How well do first-principles methods describe Lu6Mn23 (Fm-3m)?

Net moment. In the lab it is 0.317 μB (saturation moment per atom, spontaneous magnetization). Calculations give 1.193 μB/atom with r2SCAN.